First-principles data

GGA-PBEsol run on RuIn3 (P42/mnm), +1% biaxial strain in the (110) plane finished: calculated Eg (direct) = 0.499 eV
HSE03 run on ordered In0.5Ga0.5As (R3m, no. 160), on the lattice of InGaP2 finished: calculated Eg (direct) = 0.980 eV [lab value: In0.5Ga0.5As (alloy, F-43m): band gap 0.72 eV (polycrystal, 300 K, direct, n = 5e16 to 2.5e18 cm-3, photoconductivity)]
HSE run on Mg7S2Se3Te2 (R3m, no. 160), -1% biaxial strain in the (0001) plane finished: calculated Eg (direct) = 2.157 eV
evGW0@r²SCAN run on MgCdHgZnSe4 (Pm) finished: calculated Eg (direct) = 1.750 eV
PBEsol+D3 run on Ba2SSe (R3m) finished: calculated Eg (direct) = 2.223 eV
HSE run on Y2Sc2AlN5 (yttrium scandium aluminum nitride) (R-3m, no. 166) finished: calculated Eg (direct) = 2.239 eV
r²SCAN+D3(BJ)-ATM run on ordered AgCl0.75Br0.25 (I-42m, no. 121), +1.5% uniaxial strain along [001] finished: calculated Eg (direct) = 1.587 eV
r²SCAN+rVV10 run on Li4SrSb2 (lithium strontium antimonide) (R-3m, no. 166) finished: calculated Eg (direct) = 1.930 eV
LC-ωPBE+SOC run on ZrSn3S6Se2 (R-3m, no. 166), on the lattice of TiSn3S6Se2 finished: calculated Eg (direct) = 5.709 eV
AK13 run on Mg3Zn3S2Te4 (P3m1, no. 156) finished: calculated Eg (direct) = 1.649 eV
evGW0@r²SCAN run on corundum-type indium sulphide, +3% shear strain between [0001] and [1-100] finished: calculated Eg (direct) = 1.726 eV [lab value: unstrained In2S3 (β, I41/amd): smallest direct gap 2.0 eV (300 K, optical)]
HSE run on YNbO4 (yttrium orthoniobate) (P2_1/c, no. 14) finished: calculated Eg (direct) = 3.570 eV [lab value: YNbO4 (C2/c): optical gap 4.4 eV (luminescence excitation spectrum)]